DFT results

Be₄Ru₄La (space group P4₂/n)
functional: r²SCAN
total magnetic moment per atom: 0.0 μB/atom

MoO₂(OH)₂·H₂O (space group C2)
functional: r²SCAN+D4
total magnetic moment per atom: 0.0 μB/atom

Sr2HfSnN4 (space group P2/m)
functional: HSE06
total magnetic moment per atom: 0.0 μB/atom

Sn₁₂Rh₄La (space group Im3̄)
functional: r²SCAN
total magnetic moment per atom: 0.0 μB/atom

NaMg2PCl2 (space group P-3m1)
functional: r²SCAN+rVV10
total magnetic moment per atom: 0.0 μB/atom

Ga₂Eu (space group P6₃/mmc)
functional: r²SCAN
total magnetic moment per atom: 2.3 μB/atom

NbPdS₂ (space group P6₃/mmc)
functional: r²SCAN
total magnetic moment per atom: 0.0 μB/atom

Ir₃ThSi₂ (space group P6/mmm)
functional: r²SCAN
total magnetic moment per atom: 0.0 μB/atom

BiCuK₂ (space group Cmcm)
functional: PBE
total magnetic moment per atom: 0.0 μB/atom

IrTa₂ (space group P6₃/mmc)
functional: r²SCAN
total magnetic moment per atom: 0.0 μB/atom

RuLa₃I₃ (space group P3̄1m)
functional: r²SCAN+rVV10
total magnetic moment per atom: 0.0 μB/atom

Al₅Ga₄Am₃ (space group P4/mmm)
functional: PBE
total magnetic moment per atom: 0.0 μB/atom

Cu₃LiS₂ (space group Ibam)
functional: r²SCANh
total magnetic moment per atom: 0.0 μB/atom

NiIn (space group P6/mmm)
functional: BEEF-vdW
total magnetic moment per atom: 0.0 μB/atom

CrN (space group Pm-3n)
functional: r²SCAN
total magnetic moment per atom: 0.0 μB/atom

RuCrLaKO₆ (space group F4̄3m)
functional: r²SCAN
total magnetic moment per atom: 0.0 μB/atom

FeBrCl₂ (space group Pnnm)
functional: r²SCAN+U+rVV10
total magnetic moment per atom: 0.0 μB/atom

Na2ZnGe (space group Cmcm)
functional: r²SCAN
total magnetic moment per atom: 0.0 μB/atom

bismuth metasilicate (space group C2/m)
functional: r²SCAN
total magnetic moment per atom: 0.0 μB/atom

Be₂Gd₂O₄Te (space group C222)
functional: PBE
total magnetic moment per atom: 0.0 μB/atom

LuBrF₂ (space group P3̄m1)
functional: PBE0
total magnetic moment per atom: 0.0 μB/atom

HgO (space group P3221)
functional: r²SCAN+rVV10
total magnetic moment per atom: 0.0 μB/atom

Hf₄S (space group P6₃/mmc)
functional: r²SCAN+rVV10
total magnetic moment per atom: 0.0 μB/atom

Mg2RuH4 (space group Cmcm)
functional: r²SCAN+rVV10
total magnetic moment per atom: 0.0 μB/atom

Li3In2 (space group R-3m)
functional: r²SCAN
total magnetic moment per atom: 0.0 μB/atom

GeTa₂Te₄ (space group P2₁/c)
functional: r²SCAN
total magnetic moment per atom: 0.0 μB/atom

Rh₄BaSb₁₂ (space group Im3̄)
functional: r²SCAN
total magnetic moment per atom: 0.0 μB/atom

W₃Zr₂B₁₄ (space group P6̄m2)
functional: r²SCAN
total magnetic moment per atom: 0.0 μB/atom

MoTlCs₂F₆ (space group Fm3̄m)
functional: PBE
total magnetic moment per atom: 0.3 μB/atom

Pb₃PF₁₁ (space group P1)
functional: r²SCAN+rVV10
total magnetic moment per atom: 0.0 μB/atom

CaLiF₃ (space group R3c)
functional: r²SCAN
total magnetic moment per atom: 0.0 μB/atom

Th₂CsTe₆ (space group Amm2)
functional: HSE06
total magnetic moment per atom: 0.0 μB/atom